DFT results

With DFT-PBEsol, we obtain for monoclinic SrTiP2O8 (C2/m) a formation energy of -2.8 eV per atom.